Calculated properties

r2SCAN on HSE06 geometries predicts that Y on Hf's site next to interstitial Li in monoclinic HfO2 (P21/c) (charge +1, spin 1/2, about C1 symmetry, nucleus: Y with 7 O at 2.16 to 2.35 Å, part of the defect, 2.28 Å from the atom with the most spin) (remark: a lower, rearranged state exists) has a net spin on the atom (in its Voronoi cell) of -0.006 electrons.

r2SCAN on HSE06 geometries predicts that the (B_{Si}–F_{i}) defect complex in 4H-SiC (4H polytype, charge -1, spin 1/2, on the quasi-cubic site of Si, about C1 symmetry, nucleus: Si with 4 C at 1.83 to 1.89 Å, 4.29 Å from the atom with the most spin) (remark: this charge is never the stable one) has a net spin on the atom (in its Voronoi cell) of 0.016 electrons.

PBEsol on HSE06 geometries predicts that the (Sc_{Hf}–Ta_{Hf}) defect complex in HfZrO4 (Pc) (polar orthorhombic phase, Hf and Zr in alternate (001) planes, charge -1, spin 1/2, about C1 symmetry, nucleus: Ta with 7 O at 2.04 to 2.28 Å, part of the defect and with the most spin) has a net spin on the atom (in its Voronoi cell) of 0.541 electrons.